Simulation summary

According to r2SCAN+U, orthorhombic CoCu2O3 in Pmmn has a stiffness matrix element C44 of 31.4 GPa, a stiffness matrix element C55 of 44.0 GPa and a stiffness matrix element C66 of 83.9 GPa.
At the r2SCAN+U level, beta-CrAsO4 shows a stiffness matrix element C44 of 91.4 GPa, a stiffness matrix element C55 of 37.7 GPa and a stiffness matrix element C66 of 97.8 GPa.
According to r2SCAN meta-GGA, tetragonal Co2BaGeAs in I4mm has a total magnetic moment per atom of 0.00 μ_B/atom.
At the r2SCAN meta-GGA level, Y2RuCu in Fm-3m shows a R(450 nm) of 47 %, a R(550 nm) of 50 %, a R(633 nm) of 55 % and a R(650 nm) of 55 %.
At the r2SCAN meta-GGA level, tetragonal SnZn4Ca2Ge3 in P-4m2 shows a resistivity–mean free path product along the worst axis of 173 ×10⁻¹⁶ Ω m².
According to r2SCAN meta-GGA, Mg2AgIn in Pmm2 has an imaginary dielectric function ε_2 (interband only) at 0.5 eV of 72, an imaginary dielectric function ε_2 (interband only) at 0.75 eV of 73, an imaginary dielectric function ε_2 (interband only) at 1 eV of 57, an imaginary dielectric function ε_2 (interband only) at 1.25 eV of 46, an imaginary dielectric function ε_2 (interband only) at 1.5 eV of 43 and an imaginary dielectric function ε_2 (interband only) at 2 eV of 22.
According to r2SCAN meta-GGA, rhombohedral Mn8ZrHf3 in R3m has a total spin magnetic moment with spin-orbit coupling of 0.57 μB per formula unit.
According to r2SCAN meta-GGA, monoclinic Pu4SrO12 in C2/m has a hole effective mass along b of 1.7 m₀ and an effective mass of holes along c* of 7.7 m₀.
According to r2SCAN meta-GGA, rhombohedral PtCaSr3O6 in R-3c has a valence-band separation E_v1 − E_v2 of 0.18 eV.
According to r2SCAN+rVV10, monoclinic BaTe2 in C2/m has a ratio of bulk to shear moduli (K/G) of 1.62, a longitudinal wave velocity of 2.86 km/s, a transverse elastic wave velocity v_t of 1.67 km/s, an average sound speed v_avg of 1.85 km/s, a Debye temp. of 163 K and a minimum lattice thermal conductivity of 0.30 W/m·K.
At the r2SCAN meta-GGA level, rhombohedral Rh8Y3Sr in R3m shows a CIE L* of 83, a redness (a*) of 7, a CIELAB yellow-blue coordinate b* of 4 and a chroma C* of 8.
According to r2SCAN meta-GGA, tetragonal GaNi12Si3 in P4/mmm has a compression modulus of 230 GPa.
According to r2SCAN meta-GGA, LaMnAs2 in I4/mmm has a total magnetic moment per atom of 0.00 μ_B/atom.
At the r2SCAN meta-GGA level, orthorhombic Mo3P2 in Pnma shows a mean atomic volume of 14.3 Å³ per atom.
At the r2SCAN meta-GGA level, monoclinic AlCo4Fe in C2/m shows a PDOS(E_F) of iron 3d orbitals per eV per atom of Fe of 0.25, a PDOS(E_F) of cobalt 3d orbitals per eV per atom of Co of 0.87 and a PDOS(E_F) of aluminum 3p orbitals per eV per atom of Al of 0.22.
At the r2SCAN meta-GGA level, Ba6Ag2In in Immm shows an enthalpy of formation of -0.26 eV per atom.